{"compound": "low-density amorphous InGaZnO₄ (5.53 g/cm³)", "system": "In atom (neighbours O at 2.06, 2.15, 2.20, 2.22, 2.23 and 2.23 Å; nearest metal Zn at 3.07 Å; 5.24 Å from the defect) at an O vacancy holding one H (charge 0; as H on metal; the missing O was bonded to 2 In and 1 Zn; nearest metals Zn at 1.9 Å, In at 2.2 Å, In at 2.2 Å, In at 3.2 Å and Zn at 3.2 Å)", "method": "r²SCAN", "remark": "a learned potential made the glass; it may ionize in a larger cell; this form is never the stable one in HSE06", "atomic s spin population ρs in the PAW sphere [electrons]": 0.002, "l = 1 projected spin population in the atom's PAW augmentation sphere [electrons]": 0.000, "d contribution to the atomic spin moment inside the PAW sphere [electrons]": 0.001}
{"compound": "α-cristobalite SiO₂(101) slab with single (Q3) silanols at a coverage of 4.9 nm⁻²", "system": "O atom (in C3H9OSi; bonded to C and Si; accepting an H bond from O) of the adsorbed product of the step O-SiMe3* + H2O2 → O-SiMe2(OMe)* + H2O (earlier: SiMe3(NMe2) binds at O-H and loses NMe2 as HNMe2), 0.61 nm⁻² coverage", "method": "r2SCAN on r2SCAN+rVV10 geometries", "remark": "the product may have lower forms", "atoms-in-molecules (AIM) charge on O in the ground state [e]": -1.38, "net Bader charge of the core-ionized oxygen atom, core-hole charge included [e]": -0.78, "ΔN_Bader of the adsorbate (core-hole state minus ground state, overestimates charge transfer)": 0.10}